AM05 predicts that alpha-hafnium (-1% isotropic strain within the (0001) plane) has a density of electronic states g(E) within roughly 0.2 eV on either side of the Fermi level of 0.806 states/eV per atom, an avg. Fermi velocity v_F of 3.868 10⁵ m/s, a ΔE vs. the undeformed cell of 3.167 meV per atom and an average in-plane stress (σ_xx + σ_yy)/2 (tensile > 0) of -2.258 GPa.
PBEsol predicts that CsCl-type NiGa has a λ_ep of 0.493 and an electron mean free path (EMFP) at room temperature of 8.559 nm.
GLLB-SC gives Al3P2Sb (space group I-4m2) (-0.8% isotropic strain within the (001) plane) a calculated E_g^dir of 2.006 eV.
PBE gives ordered CdSe0.75S0.25 (space group P-43m) a mean atomic volume of 28.9 Å3/atom.
PET-OMAD-S (machine-learned potential) predicts that ordered Sr0.25Ca0.75Te (space group Pm-3m) has a G_H of 23.51 GPa, an E_VRH of 57.14 GPa, a highest Γ-point phonon frequency of the simulation cell of 158.3 cm-1, a ΔE_mix vs. Fm-3m SrTe and Fm-3m CaTe of 15.29 meV per atom, a Poisson's ratio from the Hill-averaged bulk and shear moduli of 0.215 and a polycrystalline longitudinal elastic wave velocity v_l of 3.754 km/s.
PET-MAD-S 1.6 (machine-learned potential) predicts that YScAlN3 (space group P3m1) has a mean atomic volume of 11.4 Å3/atom.
rev-vdW-DF2 gives D022 titanium trialuminide a mean atomic volume of 15.9 Å3/atom.
PBEsol predicts that tetragonal diplatinum silicide has a resistivity–mean free path product in the basal plane of 17.41 10⁻¹⁶ Ω m² and a product of resistivity and electron mean free path along the c direction of 6.254 10⁻¹⁶ Ω m².